First-principles data

[HISS] MgCu2GeTe4 (I-42m), at 6 GPa: theoretical band-gap energy = 1.4 eV
[DSH] Mg3Al2O6 (R3m): theoretical band-gap energy = 7.4 eV
[DD-PBE0] Na2SrBr4 (C2/m): theoretical band-gap energy = 7.0 eV
[DD-r²SCANH+SOC] Ba3Sc4O9 (R3), on the lattice of Ba3Y4O9: theoretical band-gap energy = 5.8 eV
[r²SCAN] Li2SrSe2 (P-3m1): theoretical band-gap energy = 3.4 eV
[HSE06] MgZnPt2O6 (R3): theoretical band-gap energy = 2.7 eV
[HISS+SOC] AlGeP (P3m1): theoretical band-gap energy = 1.4 eV
[RS-DDH+SOC] MgZn4Se5 (I-4m2), on the lattice of MgZn4S5: theoretical band-gap energy = 3.3 eV
[HSE06] stannite Cu2CdGeSe4 (I-42m): theoretical band-gap energy = 0.9 eV; vs expt.: band gap = 1.29 eV (α, stannite type)
[HISS] InGa3P3As (R3m): theoretical band-gap energy = 1.6 eV
[LDA] HgI2 (mercury(II) iodide) (Cmc21): theoretical band-gap energy = 2.1 eV; vs expt.: band gap = 2.39 eV (β)
[HSE06] Ta4As5P3 (P1): theoretical band-gap energy = 0.0 eV